Crystal, Space group, System, Theory, Result
trigonal Ti3Se4Te2, No. 164, "Sb at the Te position, 1 out of 8", r2SCAN+rVV10, D(E) averaged from about 0.4 eV below to about 0.4 eV above EF 0.369 states/eV per atom
monoclinic Co2NiCu, No. 12, -, LAK, D(E) averaged from about 0.4 eV below to about 0.4 eV above EF 0.786 states/eV per atom; spin polarisation near the Fermi level -67.16 %; maximum local spin moment 1.948 Bohr magnetons
AlCu, R-3m, "neutral Al vacancy, 32-atom cell", PBE+D3(BJ), D(E) averaged from about 0.4 eV below to about 0.4 eV above EF 0.353 states/eV per atom
trigonal TiTaNbC3, No. 156, "neutral Ti-on-Nb antisite defect, 24-atom host supercell", optB86b-vdW, D(E) averaged from about 0.4 eV below to about 0.4 eV above EF 0.322 states/eV per atom
rhombohedral WTi4C5, No. 166, "P at the C position (site 2 of 3), x_P = 20%", LAK, D(E) averaged from about 0.4 eV below to about 0.4 eV above EF 0.337 states/eV per atom
monoclinic TiNbMoSi6, No. 3, -, GGA-PBE, D(E) averaged from about 0.4 eV below to about 0.4 eV above EF 0.329 states/eV per atom
monoclinic ordered W0.75Mo0.25Si2, No. 10, "In at the Si position (site 1 of 4), x_In = 12.5%", GGA-PBEsol, D(E) averaged from about 0.4 eV below to about 0.4 eV above EF 0.244 states/eV per atom
Nb2C, P-3m1, "Ti substituting for Nb, 1 in 18", GGA-PBE, D(E) averaged from about 0.4 eV below to about 0.4 eV above EF 0.529 states/eV per atom
rhombohedral ordered In0.5Ga0.5Sb0.5As0.5, No. 160, -, r²SCAN, D(E) averaged from about 0.4 eV below to about 0.4 eV above EF 0.078 states/eV per atom
TiTaTe4, P-3m1, "neutral Te vacancy (next to 3 Ta), 24-atom cell", PBE+D3(BJ), D(E) averaged from about 0.4 eV below to about 0.4 eV above EF 0.594 states/eV per atom
monoclinic RhIr3O8, No. 10, "neutral N interstitial, 24-atom host supercell", GGA-PBE, D(E) averaged from about 0.4 eV below to about 0.4 eV above EF 0.462 states/eV per atom
fluorite-type PtIn2, -, -, WC, D(E) averaged from about 0.4 eV below to about 0.4 eV above EF 0.383 states/eV per atom
tetragonal AgTa2Sb3, No. 115, "neutral Ag vacancy defect, 24-atom host supercell", rVV10, D(E) averaged from about 0.4 eV below to about 0.4 eV above EF 0.556 states/eV per atom
trigonal PtSeS, No. 156, "neutral S-on-Se antisite defect (site 2 of 3), 36-atom host supercell", rev-vdW-DF2, D(E) averaged from about 0.4 eV below to about 0.4 eV above EF 0.213 states/eV per atom
monoclinic ordered Hf0.5Zr0.5SeTe, No. 10, "neutral Hf-on-Zr antisite defect, 24-atom host supercell", LDA, D(E) averaged from about 0.4 eV below to about 0.4 eV above EF 0.240 states/eV per atom
trigonal ordered Hf0.5Zr0.5Se1.5Te0.5, No. 156, -, vdW-DF-C09, D(E) averaged from about 0.4 eV below to about 0.4 eV above EF 0.187 states/eV per atom